Simulation summary

| compound | symmetry | theory | enthalpy of formation [eV/atom] |
|---|---|---|---|
| WGeSn | C2/m | r²SCAN | 0.34 |